Computed values

r²SCAN run on Pd5PtAl2 in Pbam finished: intensity reflection coefficient at 450 nm = 59 %, intensity reflection coefficient at 550 nm = 65 %, intensity reflection coefficient at 633 nm = 61 %, intensity reflection coefficient at 650 nm = 60 %